Simulation summary

At the r2SCAN + T-matrix and Boltzmann transport level, F_O in β-Ga2O3 [C2/m, No. 12] (3-fold O site, two of its bonds to octahedral Ga, q = +1, without phonon-carrier scattering, defect density 1e20 cm⁻³) (remark: this method missed its lab check on dopants that give free carriers) shows a mode-averaged phonon scattering rate at 1.5 THz due solely to defect-induced mass disorder of 0.00069 ns⁻¹, a mode-averaged phonon scattering rate at 2 THz due solely to defect-induced mass disorder of 0.0024 ns⁻¹, a mode-averaged phonon scattering rate at 3 THz due solely to defect-induced mass disorder of 0.0089 ns⁻¹, a mode-averaged phonon scattering rate at 4 THz due solely to defect-induced mass disorder of 0.065 ns⁻¹ and a mode-averaged phonon scattering rate at 6 THz due solely to defect-induced mass disorder of 0.40 ns⁻¹. At the r2SCAN + T-matrix and Boltzmann transport level, H_C in 3C-SiC [F-43m, No. 216] (1E20 defects/cm3 of charge +1, H shifted off its lattice site (interstitial-like, adjacent vacancy), phonon scattering by carriers not included) (remark: this method missed its lab check on dopants that give free carriers) shows a mode-averaged phonon scattering rate at 2 THz due solely to defect-induced mass disorder of 0.0096 ns⁻¹, a mode-averaged phonon scattering rate at 3 THz due solely to defect-induced mass disorder of 0.049 ns⁻¹, a mode-averaged phonon scattering rate at 4 THz due solely to defect-induced mass disorder of 0.15 ns⁻¹, a mode-averaged phonon scattering rate at 6 THz due solely to defect-induced mass disorder of 0.77 ns⁻¹, a mode-averaged phonon scattering rate at 8 THz due solely to defect-induced mass disorder of 2.8 ns⁻¹ and a mode-averaged phonon scattering rate at 12 THz due solely to defect-induced mass disorder of 6.0 ns⁻¹.